Computed values

When Cd on Si's site in 4H-SiC (P63mc) (4H polytype, charge +1, spin 3/2, on the hexagonal site of Si, about C3v symmetry, nucleus: C with 3 Si at 1.86 Å and 1 Cd at 2.18 Å, with the most spin, mean of 4 alike) is calculated with DFT-HSE06, the ¹³C isotropic hyperfine parameter a_iso is 11.4 MHz, the axial component b of the carbon-13 hyperfine tensor (A∥ = a + 2b) is 13.5 MHz, the spin density integrated over the atom's Voronoi cell is 0.457 electrons, the Ns↑ − Ns↓ in the atom's PAW sphere is 0.013 electrons and the p contribution to the site's PAW-sphere spin magnetisation is 0.248 electrons. We ran r²SCAN on HSE06 geometries on the complex formed by substitutional oxygen and substitutional oxygen (O_C–O_C) in C (Fd-3m, cubic) (charge +1, spin 1/2, about Cs symmetry, nucleus: C with 4 C at 1.49 to 1.55 Å, 1.49 Å from the atom with the most spin) (remark: in a test radical the isotropic part was over 25% off the all-electron value) and found that its ¹³C isotropic hyperfine parameter a_iso is -24.3 MHz and its axial component b of the carbon-13 hyperfine tensor (A∥ = a + 2b) is 0.87 MHz.